Calculated properties

At the rev-vdW-DF2 level, PtSeSO8 [Cm, #8] (-1.6% isotropic strain within the (010) plane) shows a volume per atom of 13.8 Å3/atom. At the DFT (LDA) level, Al6AsN5 [P31m, #157] shows an electron effective mass m* of 0.28 mₑ. At the r²SCAN+rVV10 level, CuHg2GaS4 (copper mercury gallium sulfide) [I-4, #82] shows a computed smallest direct gap of 0.163 eV. At the SevenNet-0 (machine-learned potential) level, Ta2Mo2GeSi [P4mm] (remark: doubtful: the cell is unstable against strain in DFT) shows an elastic stiffness coefficient c11 of 233.9 GPa, an elastic stiffness coefficient c12 of 236.0 GPa, an elastic stiffness coefficient c13 of 196.8 GPa, an elastic stiffness coefficient c33 of 399.2 GPa and an elastic stiffness coefficient c44 of 43.22 GPa.